{"formula": "BiScSe3", "sg": "#160", "xc": "r²SCAN+rVV10", "incompressibility [GPa]": 36}
{"formula": "SrIn3Al", "sg": "#107", "xc": "r2SCAN", "incompressibility [GPa]": 46}
{"formula": "V4Mo2Cr3", "sg": "P-3m1", "xc": "r2SCAN", "incompressibility [GPa]": 141}
{"formula": "La4SeS3", "sg": "Cmmm", "xc": "r²SCAN+rVV10", "incompressibility [GPa]": 84}
{"formula": "Ca2La2In2N", "sg": "#141", "xc": "r2SCAN", "incompressibility [GPa]": 54}
{"formula": "BaZn2Al5", "sg": "#71", "xc": "r2SCAN", "incompressibility [GPa]": 63}
{"formula": "Zr9Co2P4", "sg": "#127", "xc": "r2SCAN", "incompressibility [GPa]": 143}
{"formula": "Ba5LaS6", "sg": "#12", "xc": "r²SCAN+rVV10", "incompressibility [GPa]": 52}